DFT results

optPBE-vdW run on L21 NiRh2Sn(110) surface, 8.6 Å film (remark: doubtful: it includes the strain energy of another functional's geometry) finished: surface energy σ = 1.47 J m-2
r²SCAN run on CrKO2(11-20) surface (P63/mmc, #194), 6.1 Å film (remark: not the ground state) finished: surface energy σ = 1.14 J m-2
PBEsol run on Ba2HgPSb(010) surface (P21/m, #11), 11.7 Å film finished: surface energy σ = 0.68 J m-2
PET-OMAD-S (machine-learned potential) run on Ge4Hf2Ti3(010) surface (P21/c, #14), 13.7 Å film finished: surface energy σ = 2.17 J m-2
SevenNet-l3i5 (machine-learned potential) run on Au2CaIn(10-10) surface (P63/mmc, #194), 12.2 Å film finished: surface energy σ = 0.69 J m-2
PBEsol run on HfPdTaTi(110) surface (P4mm, #99), 9.1 Å film finished: surface energy σ = 2.16 J m-2
HSE06 run on La2Sr(110) surface (I4/mmm, #139), 10.6 Å film (remark: doubtful: it includes the strain energy of another functional's geometry) finished: surface energy σ = 0.57 J m-2
PBEsol+D3(BJ) run on Bi5Sb7(010) surface (Cm, #8), 13.2 Å film (remark: doubtful: it includes the strain energy of another functional's geometry) finished: surface energy σ = 0.79 J m-2
PBEsol run on CaYTeSe (R3m), (11-20) surface, 8.4 Å film finished: surface energy σ = 0.84 J m-2
PBEsol run on Co5Ga6Mn(001) surface (Immm, #71), 18.0 Å film finished: surface energy σ = 1.63 J m-2
EAM (force field) run on Co2Ni4Zr(101) surface (I4/mmm, #139), 3.7 Å film finished: surface energy σ = 2.22 J m-2
r2SCAN+rVV10 run on Ni2Pt2W(110) surface (C2/m, #12), 9.5 Å film (remark: doubtful: it includes the strain energy of another functional's geometry) finished: surface energy σ = 3.12 J m-2
HSE06 run on As2CuMn2O8(001) surface (P-1, #2), 12.3 Å film (remark: doubtful: it includes the strain energy of another functional's geometry) finished: surface energy σ = 0.33 J m-2
PBEsol run on mixed-valence perovskite AuBr3Cs(100) surface, 7.6 Å film finished: surface energy σ = 0.13 J m-2
r²SCAN run on GaGeMg2(010) surface (P21/m, #11), 6.0 Å film finished: surface energy σ = 0.81 J m-2
HSE06 run on Pd3Se(100) surface (Cmcm, #63), 3.8 Å film (remark: doubtful: it includes the strain energy of another functional's geometry) finished: surface energy σ = 1.24 J m-2
PBEsol run on AlCaSiZn2(100) surface (I-4m2, #119), 6.0 Å film finished: surface energy σ = 1.09 J m-2
PET-OMat-S (machine-learned potential) run on Ba2MnB2O6 (C2/m), (100) surface, 12.5 Å film (remark: not the ground state) finished: surface energy σ = 0.62 J m-2
MACE-MPA-0 (machine-learned potential) run on GeNiTa(001) surface (Pnma, #62), 10.7 Å film finished: surface energy σ = 2.24 J m-2
HISS run on Ta5W(110) surface (P4/mmm, #123), 9.2 Å film (remark: doubtful: it includes the strain energy of another functional's geometry) finished: surface energy σ = 2.89 J m-2
PBEsol run on S2Zr(100) surface (P21/m, #11), 14.4 Å film finished: surface energy σ = 0.27 J m-2
BEEF-vdW run on N4NbTiZr2(11-20) surface (P-6m2, #187), 7.6 Å film (remark: doubtful: it includes the strain energy of another functional's geometry) finished: surface energy σ = 2.41 J m-2
PBEsol run on Ta2VO6 (P-31m), (11-20) surface, 7.7 Å film finished: surface energy σ = 1.32 J m-2
r²SCAN run on FeGaHfRu(110) surface (F-43m, #216), 4.3 Å film finished: surface energy σ = 1.71 J m-2
PBEsol+D3(BJ) run on Cu3Ge(10-11) surface (P63/mmc, #194), 12.2 Å film (remark: doubtful: it includes the strain energy of another functional's geometry) finished: surface energy σ = 2.27 J m-2
vdW-DF run on Nb2Ru3Al (P4/mmm), (110) surface, 8.7 Å film (remark: doubtful: it includes the strain energy of another functional's geometry) finished: surface energy σ = 1.88 J m-2
r²SCAN run on TiWCr2N2 (P4mm), (110) surface, 8.3 Å film finished: surface energy σ = 2.06 J m-2
r²SCAN run on Ir2Rh3(010) surface (P21/m, #11), 7.6 Å film finished: surface energy σ = 2.93 J m-2
r2SCAN+rVV10 run on Ni4Ti(110) surface (I4/m, #87), 7.9 Å film finished: surface energy σ = 2.98 J m-2
optB86b-vdW run on Rh8V(110) surface (I4/mmm, #139), 11.3 Å film (remark: doubtful: it includes the strain energy of another functional's geometry) finished: surface energy σ = 2.69 J m-2
r²SCAN run on B6CrV2(10-10) surface (P6/mmm, #191), 8.9 Å film (remark: doubtful: it includes the strain energy of another functional's geometry) finished: surface energy σ = 3.19 J m-2
PBEsol run on GaRhSb(110) surface (F-43m, #216), 4.3 Å film finished: surface energy σ = 0.97 J m-2